First-principles data

MACE-MPA-0 (machine-learned potential) run on BrCl4Cs2IMo (I4mm, #107) finished: shear modulus (VRH average) = 3.24 GPa, Hill Young's modulus EH = 8.21 GPa, C11 = 10.96 GPa, C12 = 5.85 GPa, C13 = 2.23 GPa, C33 = 10.56 GPa
DFT-PBEsol run on Ba4Bi2N2PbSr (Cmmm, #65) finished: shear modulus (VRH average) = 23.10 GPa, Hill Young's modulus EH = 58.81 GPa, Voigt-Reuss-Hill Poisson ratio ν_VRH = 0.273, aggregate compressional wave velocity VP = 3.255 km s⁻¹, isotropic aggregate VS = 1.820 km s⁻¹, elastic Debye temperature θD = 192.6 K
PET-MAD-S 1.6 (machine-learned potential) run on CaRhInSn (Cmc21), at 2 GPa finished: shear modulus (VRH average) = 30.73 GPa, Hill Young's modulus EH = 81.75 GPa, Voigt-Reuss-Hill Poisson ratio ν_VRH = 0.330, aggregate compressional wave velocity VP = 4.083 km s⁻¹, isotropic aggregate VS = 2.056 km s⁻¹, elastic Debye temperature θD = 246.8 K
SevenNet-0 (machine-learned potential) run on MgSnF6 (R-3) finished: shear modulus (VRH average) = 25.32 GPa, Hill Young's modulus EH = 51.80 GPa, C11 = 45.86 GPa, C12 = -15.90 GPa, C13 = 15.73 GPa, C33 = 68.07 GPa
PET-OMat-S (machine-learned potential) run on CoFe2Ni2Pt3 (R3m, #160) finished: shear modulus (VRH average) = 81.92 GPa, Hill Young's modulus EH = 216.5 GPa, C11 = 352.0 GPa, C12 = 149.5 GPa, C13 = 121.4 GPa, C33 = 333.7 GPa
PET-OMat-S (machine-learned potential) run on FeMnPdRh (I-4m2, #119) (remark: doubtful: it relaxed to a cell whose proportions differ from the given one's by over 8%) finished: shear modulus (VRH average) = 43.08 GPa, Hill Young's modulus EH = 117.5 GPa, C11 = 209.0 GPa, C12 = 73.79 GPa, C13 = 145.6 GPa, C33 = 168.7 GPa
SevenNet-l3i5 (machine-learned potential) run on IrNi6Pt (P4/mmm, #123) finished: shear modulus (VRH average) = 82.36 GPa, Hill Young's modulus EH = 222.5 GPa, C11 = 317.0 GPa, C12 = 208.9 GPa, C13 = 216.0 GPa, C33 = 318.8 GPa
DFT-PBEsol run on CrSbZr (Pnma, #62) finished: shear modulus (VRH average) = 53.68 GPa, Hill Young's modulus EH = 140.6 GPa, largest local spin magnetic moment μ_spin = 2.493 μ_B, Voigt-Reuss-Hill Poisson ratio ν_VRH = 0.310, aggregate compressional wave velocity VP = 4.984 km s⁻¹, isotropic aggregate VS = 2.617 km s⁻¹
PET-OMat-S (machine-learned potential) run on V5MoFe4 (P4/mmm) finished: shear modulus (VRH average) = 68.08 GPa, Hill Young's modulus EH = 183.2 GPa, C11 = 280.8 GPa, C12 = 167.9 GPa, C13 = 143.8 GPa, C33 = 310.7 GPa
PET-MAD-S 1.6 (machine-learned potential) run on MoN2Ti (Pmm2, #25) finished: shear modulus (VRH average) = 193.0 GPa, Hill Young's modulus EH = 460.6 GPa, Voigt-Reuss-Hill Poisson ratio ν_VRH = 0.193, aggregate compressional wave velocity VP = 8.360 km s⁻¹, isotropic aggregate VS = 5.154 km s⁻¹, elastic Debye temperature θD = 790.5 K
PET-OMAD-S (machine-learned potential) run on Ag2MgSSnTe3 (Cc, #9) finished: shear modulus (VRH average) = 12.83 GPa, Hill Young's modulus EH = 34.54 GPa, Voigt-Reuss-Hill Poisson ratio ν_VRH = 0.346, aggregate compressional wave velocity VP = 3.187 km s⁻¹, isotropic aggregate VS = 1.546 km s⁻¹, elastic Debye temperature θD = 166.6 K
CHGNet 0.3.0 (machine-learned potential) run on AlCr (Pm-3m, #221) (remark: not the ground state) finished: shear modulus (VRH average) = 18.64 GPa, Hill Young's modulus EH = 53.14 GPa, C11 = 126.7 GPa, C12 = 114.9 GPa, C44 = 38.16 GPa, Voigt-Reuss-Hill Poisson ratio ν_VRH = 0.425
PET-OMat-S (machine-learned potential) run on FeAsO4 (C2) finished: shear modulus (VRH average) = 13.89 GPa, Hill Young's modulus EH = 32.21 GPa, highest zone-center phonon frequency of the computed cell = 896.5 cm^-1, Voigt-Reuss-Hill Poisson ratio ν_VRH = 0.160, aggregate compressional wave velocity VP = 3.450 km s⁻¹, isotropic aggregate VS = 2.196 km s⁻¹
PET-OMat-S (machine-learned potential) run on Au9Co2Mn (P4/mmm, #123) finished: shear modulus (VRH average) = 20.02 GPa, Hill Young's modulus EH = 57.06 GPa, C11 = 142.3 GPa, C12 = 117.6 GPa, C13 = 120.5 GPa, C33 = 142.6 GPa
PET-OMat-S (machine-learned potential) run on Ag4Si3Sr2 (I-4m2, #119) finished: shear modulus (VRH average) = 25.43 GPa, Hill Young's modulus EH = 66.69 GPa, C11 = 100.7 GPa, C12 = 33.57 GPa, C13 = 39.61 GPa, C33 = 102.6 GPa
PET-OMat-S (machine-learned potential) run on CoNi3 (P4/nmm, #129) finished: shear modulus (VRH average) = 94.57 GPa, Hill Young's modulus EH = 243.9 GPa, C11 = 350.0 GPa, C12 = 78.57 GPa, C13 = 153.3 GPa, C33 = 268.6 GPa
EAM (force field) run on Mo7Ti (Cmmm, #65) finished: shear modulus (VRH average) = 107.4 GPa, Hill Young's modulus EH = 279.4 GPa, Voigt-Reuss-Hill Poisson ratio ν_VRH = 0.301, aggregate compressional wave velocity VP = 6.319 km s⁻¹, isotropic aggregate VS = 3.374 km s⁻¹, elastic Debye temperature θD = 446.9 K
optPBE-vdW run on AsLiSr (P63/mmc, #194) finished: shear modulus (VRH average) = 34.06 GPa, Hill Young's modulus EH = 79.92 GPa, C11 = 94.72 GPa, C12 = 17.09 GPa, C13 = 21.04 GPa
PET-MAD-S 1.6 (machine-learned potential) run on AgCuSiTe4Zn (I-4, #82) finished: shear modulus (VRH average) = 19.71 GPa, Hill Young's modulus EH = 52.24 GPa, C11 = 64.85 GPa, C12 = 41.55 GPa, C13 = 42.19 GPa, C33 = 67.47 GPa
PET-OMat-S (machine-learned potential) run on NaCl-type potassium hydride finished: shear modulus (VRH average) = 10.41 GPa, Hill Young's modulus EH = 24.79 GPa, C11 = 28.06 GPa, C12 = 6.04 GPa, C44 = 10.02 GPa, Voigt-Reuss-Hill Poisson ratio ν_VRH = 0.191
PET-OMat-S (machine-learned potential) run on Ni6Cu5Al (Immm) finished: shear modulus (VRH average) = 64.58 GPa, Hill Young's modulus EH = 172.4 GPa, Voigt-Reuss-Hill Poisson ratio ν_VRH = 0.335, aggregate compressional wave velocity VP = 5.521 km s⁻¹, isotropic aggregate VS = 2.752 km s⁻¹, elastic Debye temperature θD = 409.6 K
SevenNet-0 (machine-learned potential) run on Co4RuZr (F-43m, #216) finished: shear modulus (VRH average) = 53.25 GPa, Hill Young's modulus EH = 145.6 GPa, C11 = 243.7 GPa, C12 = 151.8 GPa, C44 = 58.75 GPa, Voigt-Reuss-Hill Poisson ratio ν_VRH = 0.367
PET-OMat-S (machine-learned potential) run on vanadium diarsenide (I4/mmm, #139) finished: shear modulus (VRH average) = 54.28 GPa, Hill Young's modulus EH = 140.6 GPa, C11 = 222.2 GPa, C12 = 71.30 GPa, C13 = 97.34 GPa, C33 = 110.3 GPa
SevenNet-0 (machine-learned potential) run on Ag2GeMgS2Se2 (Fmm2, #42) finished: shear modulus (VRH average) = 11.40 GPa, Hill Young's modulus EH = 31.59 GPa, Voigt-Reuss-Hill Poisson ratio ν_VRH = 0.386, aggregate compressional wave velocity VP = 3.708 km s⁻¹, isotropic aggregate VS = 1.597 km s⁻¹, elastic Debye temperature θD = 184.1 K
SevenNet-0 (machine-learned potential) run on Ba2O2SnTe2 (P21/m, #11) finished: shear modulus (VRH average) = 6.05 GPa, Hill Young's modulus EH = 15.81 GPa, Voigt-Reuss-Hill Poisson ratio ν_VRH = 0.306, aggregate compressional wave velocity VP = 2.189 km s⁻¹, isotropic aggregate VS = 1.158 km s⁻¹, elastic Debye temperature θD = 117.0 K
DFT-PBEsol run on PbLaFeSnO6 (Pc) (remark: not the ground state) finished: shear modulus (VRH average) = 63.60 GPa, Hill Young's modulus EH = 168.7 GPa, largest local spin magnetic moment μ_spin = 3.859 μ_B, Voigt-Reuss-Hill Poisson ratio ν_VRH = 0.326, aggregate compressional wave velocity VP = 5.556 km s⁻¹, isotropic aggregate VS = 2.821 km s⁻¹
MACE-MPA-0 (machine-learned potential) run on InNNd2O3 (I4mm, #107) finished: shear modulus (VRH average) = 49.01 GPa, Hill Young's modulus EH = 127.6 GPa, C11 = 192.5 GPa, C12 = 81.66 GPa, C13 = 84.76 GPa, C33 = 114.0 GPa
PET-OMAD-S (machine-learned potential) run on Cd2GaZr (I4/mmm, #139) finished: shear modulus (VRH average) = 17.71 GPa, Hill Young's modulus EH = 49.77 GPa, C11 = 114.4 GPa, C12 = 113.3 GPa, C13 = 61.02 GPa, C33 = 105.3 GPa
PET-OMat-S (machine-learned potential) run on CdCsErSe3 (Cmcm, #63) finished: shear modulus (VRH average) = 12.89 GPa, Hill Young's modulus EH = 32.27 GPa, Voigt-Reuss-Hill Poisson ratio ν_VRH = 0.252, aggregate compressional wave velocity VP = 2.655 km s⁻¹, isotropic aggregate VS = 1.528 km s⁻¹, elastic Debye temperature θD = 158.2 K
PET-OMat-S (machine-learned potential) run on Al3As2P (P-3m1, #164) finished: shear modulus (VRH average) = 45.52 GPa, Hill Young's modulus EH = 116.7 GPa, C11 = 148.6 GPa, C12 = 58.98 GPa, C13 = 62.42 GPa, C33 = 137.2 GPa
SevenNet-0 (machine-learned potential) run on CaCuAuSn2 (P1) finished: shear modulus (VRH average) = 9.11 GPa, Hill Young's modulus EH = 25.92 GPa, highest zone-center phonon frequency of the computed cell = 194.4 cm^-1, energy relative to the ordered P2/c structure = 1.324 meV/atom, Voigt-Reuss-Hill Poisson ratio ν_VRH = 0.422, aggregate compressional wave velocity VP = 2.981 km s⁻¹
SevenNet-l3i5 (machine-learned potential) run on BaBi4Mg4S2Sr3 (Amm2, #38) finished: shear modulus (VRH average) = 17.67 GPa, Hill Young's modulus EH = 46.68 GPa, Voigt-Reuss-Hill Poisson ratio ν_VRH = 0.321, aggregate compressional wave velocity VP = 3.506 km s⁻¹, isotropic aggregate VS = 1.801 km s⁻¹, elastic Debye temperature θD = 192.4 K